Computed values

Compound; Case; Theory; Remark; Zn 2p chemical shift in binding energy, referenced to the average of all Zn sites in the defect-free film [eV]
amorphous InGaZnO4; "Zn atom (with a share of the trapped electrons; neighbours O at 1.97 and 2.07 Å; H at 2.02 Å; nearest metal In at 2.75 Å; 1.91 Å from the defect) at an O vacancy holding one H (charge -1; as H on metal; the missing O was bonded to 1 Ga and 2 Zn; nearest metals Ga at 1.7 Å, Zn at 1.9 Å, Zn at 2.1 Å, Ga at 3.2 Å and Ga at 3.6 Å)"; HSE06 ΔSCF on r2SCAN geometries; "not checked against measurements; a learned potential made the glass; it may ionize in a larger cell; metals trap two of the electrons, and in HSE06 such forms are almost never as stable as charge +1; without the cell's charged background, about 0.2 eV higher per unit of positive charge"; 0.15
amorphous In-Zn oxide (In:Zn = 1:3); "Zn atom (neighbours O at 1.93, 1.93 and 2.03 Å; H at 1.60 Å; nearest metal Zn at 2.62 Å; 1.6 Å from the defect) at an O vacancy holding one H (charge +1; as H on metal; the missing O was bonded to 2 In and 2 Zn; nearest metals Zn at 1.8 Å, Zn at 2.3 Å, In at 2.5 Å, In at 2.6 Å and Zn at 2.8 Å)"; LAK ΔSCF on r2SCAN geometries; "not checked against measurements; a learned potential made the glass; without the cell's charged background, about 0.2 eV higher per unit of positive charge"; 0.20